Simulation summary

compound	symmetry	system	method	remark	result
orthorhombic intermetallic CaLa2Pd(001) slab	Pnma	9.6 Å film	hybrid DFT (HSE06)	-	density of states within about 0.2 eV of the Fermi level 0.977 states/eV per atom
hexagonal AlTiSiN	P63mc	-	SOGGA	-	density of states within about 0.2 eV of the Fermi level 0.597 states/eV per atom
orthorhombic intermetallic TaAu5(010) slab	Amm2	7.0 Å film	hybrid DFT (HSE06)	doubtful	density of states within about 0.2 eV of the Fermi level 0.264 states/eV per atom
tetragonal calcium rhodium antimonide CaRhSb2(100) slab	P4/nmm	8.6 Å film	r²SCAN+rVV10	doubtful	density of states within about 0.2 eV of the Fermi level 0.280 states/eV per atom
orthorhombic intermetallic ScZr2Bi	Cmcm	-	DFT (PBEsol)	-	density of states within about 0.2 eV of the Fermi level 0.927 states/eV per atom
monoclinic PtSeTe(010) slab	P21/m	7.8 Å film	mBEEF	-	density of states within about 0.2 eV of the Fermi level 0.576 states/eV per atom
Nb2Mo3Si10	Fmmm	(001) surface, 11.4 Å film	r²SCAN+SOC	-	density of states within about 0.2 eV of the Fermi level 0.370 states/eV per atom
rhombohedral hafnium zinc nitride Hf2ZnN	R-3m	-	vdW-DF3-opt1	-	density of states within about 0.2 eV of the Fermi level 0.419 states/eV per atom; mean Fermi velocity 4.352 10⁵ m/s
rock-salt GaP	Fm-3m	(001) surface, 10.2 Å film	rSCAN	-	density of states within about 0.2 eV of the Fermi level 0.474 states/eV per atom
Sc3Se	Cmcm	-	DFT (r2SCAN)	-	density of states within about 0.2 eV of the Fermi level 0.973 states/eV per atom
rhombohedral intermetallic YNi2CuGa4(11-20) slab	R-3m	10.1 Å film	DFT (r2SCAN)	-	density of states within about 0.2 eV of the Fermi level 0.426 states/eV per atom
Zr2Co2Au	P4/mbm	(100) surface, 10.4 Å film	EV93	-	density of states within about 0.2 eV of the Fermi level 1.080 states/eV per atom
Ag3SF2	Immm	-	DFT (PBEsol)	-	density of states within about 0.2 eV of the Fermi level 0.280 states/eV per atom
orthorhombic intermetallic Ta2VRu5(100) slab	Pbam	8.0 Å film	r²SCAN+SOC	-	density of states within about 0.2 eV of the Fermi level 0.775 states/eV per atom
intermetallic ZrTa8Nb2	-	(001)-cut slab, about 7 Å thick (on the ordered crystal's own axes), with V for the outermost Ta	hybrid DFT (HSE06)	-	density of states within about 0.2 eV of the Fermi level 0.786 states/eV per atom
MnP-type palladium monogermanide	Pnma	-	HISS	-	density of states within about 0.2 eV of the Fermi level 0.186 states/eV per atom